Simulation summary

MoO2I2/O2 thermal ALD process for Mo on Mo(111), doses: 10 Pa for 2 s then 100 Pa for 10 s, with 5 s purges by a mean-field microkinetic model on RPBE//rev-vdW-DF2 (worse than guessing on published processes) (remark: this model missed its lab check; a real surface may go on oxidising; saturation is unsure, as dense layers rebuild the surface; etching; that may be false, as this functional puts deposition too far uphill; etching may be this functional's error) => net Mo growth per cycle (400 °C) -4.2 atoms/nm²
thermal ALD of MoSi2 on Mo/Si-terminated tetragonal MoSi2(110) from MoH2Cp2, then Si2H6, doses: 10 Pa for 2 s then 100 Pa for 10 s, with 5 s purges by a mean-field microkinetic model on optB88-vdW//rev-vdW-DF2 (worse than guessing on published processes) (remark: this model missed its lab check; the precursor already loosens a ligand as it lands; the model has no sink for the precursor's carbon, so any that stays limits growth; no growth of MoSi2, with solid C favoured; that may be false, as this functional puts deposition too far uphill) => net Mo growth per cycle (200 °C) 0.00 atoms/nm², net Si growth per cycle (200 °C) 0.00 atoms/nm², net Mo growth per cycle (300 °C) 0.00 atoms/nm², net Si growth per cycle (300 °C) 0.00 atoms/nm², net Mo growth per cycle (400 °C) 0.00 atoms/nm², net Si growth per cycle (400 °C) 0.00 atoms/nm²